formula, space group, system, theory, remark, result
Ti2CN, #141, "H bound to the Ti vacancy, hydrogen with 1 C in its first coordination shell", r2SCAN, -, net Bader charge of hydrogen 0.16 e; volume of the H atom's Bader basin 3.2 Å^3
an O vacancy holding one H in amorphous In-Ga-Zn oxide (In:Ga:Zn = 1:3:6), -, "charge 0, with H bonded to Zn at 1.78 Å, In at 1.86 Å, and 2.70 Å from the nearest O", r2SCAN, a learned potential made the glass, q_Bader(H) -0.41 e
H interstitial in amorphous In-Ga-Zn-O (In:Ga:Zn = 3:1:2), -, "Zn–H–In bridge in charge state 0, Zn–H 1.73 Å, H–In 1.87 Å, min. H···O separation 2.36 Å", r2SCAN, a learned potential made the glass, q_Bader(H) -0.31 e
"single H atom trapped in an O vacancy in amorphous InGaZnO4, cooled at 3 K/ps", -, "Ga–H–Ga bridge in charge state 0, bonds of 1.68 and 1.93 Å, min. H···O separation 2.58 Å", r2SCAN, a learned potential made the glass, q_Bader(H) -0.42 e
"single hydrogen atom at an oxygen vacancy site in amorphous In-Ga-Zn oxide, cation ratio In:Ga:Zn = 2:1:1", -, "Ga–H–In bridge in charge state 0, Ga–H 1.70 Å, H–In 2.04 Å, min. H···O separation 2.54 Å", r2SCAN, a learned potential made the glass, q_Bader(H) -0.44 e
nickel monoaluminide, #221, "H bound to the Ni vacancy, hydrogen with 1 Ni in its first coordination shell", r2SCAN, -, net Bader charge of hydrogen -0.68 e; volume of the H atom's Bader basin 6.1 Å^3
ditungsten carbide, #162, "H bound to the W vacancy, H with 3 W and 1 C neighbors", r2SCAN, -, net Bader charge of hydrogen -0.37 e; volume of the H atom's Bader basin 5.0 Å^3
an O vacancy holding one H in amorphous In-Ga-Zn oxide (In:Ga:Zn = 1:4:1), -, "charge 0, with H bonded to Ga at 1.57 Å, Zn at 1.66 Å, and 2.24 Å from the nearest O", r2SCAN, a learned potential made the glass, q_Bader(H) -0.44 e